Computed values

1. cyclo[C(CH2CH3)(SiI2)CHCHCHCH] adsorbed on Co/Si-terminated CoSi2(110): rev-vdW-DF2 (remark: some starts fell apart, so it may be short-lived) smallest bond length between Si of the adsorbate and Co of the surface 2.19 Å, smallest bond length between I of the adsorbate and Si of the surface 3.03 Å, smallest bond length between C of the adsorbate and Si of the surface 1.99 Å, smallest bond length between C of the adsorbate and Co of the surface 2.06 Å, largest C-C bond length inside the adsorbate 1.57 Å, C–Si bond length in the adsorbate 1.90 Å
2. adsorbed SiH3SiH2SiH2 on iPr-dad-precovered (0.6 nm⁻²) Co/Si-terminated CoSi(100), 1.56 nm² cell, iPr-dad: 1,4-diisopropyl-1,4-diazabutadiene: rev-vdW-DF2 (remark: an adsorbed state may be short-lived) smallest bond length between Si of the adsorbate and Co of the surface 2.26 Å, nearest-neighbor distance from adsorbate Si to surface Si 2.44 Å, smallest bond length between H of the adsorbate and Co of the surface 1.53 Å, longest intra-adsorbate Si-H bond length 1.83 Å, largest Si-Si bond length inside the adsorbate 2.65 Å